Computed values

formula, symmetry, functional, result
orthorhombic NiPd7B, "Pmma, orthorhombic", "a learned potential, on a structure that the potential relaxed and DFT didn't", "MLIP-relaxed volume (no DFT relaxation) 13.48 A^3/atom; E_f (MLIP energy and geometry, not DFT-relaxed) -0.134 eV atom⁻¹; MLIP energy above competing phases (MLIP-relaxed structure, no DFT relaxation) 31 meV/atom"
Ca2MoCu, Immm, "PET-OMat, harmonic, on a structure that the potential relaxed and DFT didn't", "wavenumber of the lowest-lying q = 0 optical phonon computed with an ML potential (negative for an unstable mode) 6 1/cm; highest zone-centre mode wavenumber from an ML force field neglecting LO/TO splitting 278 1/cm; lowest cell-doubling zone-boundary phonon frequency (MLIP, imaginary modes shown as negative) -69 1/cm; largest imaginary phonon frequency from a machine-learning potential (given as negative, 0 if none) -69 1/cm; highest phonon frequency from a machine-learned interatomic potential 278 1/cm"